cubic AgPtZrMg [F-43m] | DFT-r2SCAN | formation energy: -0.61 eV/atom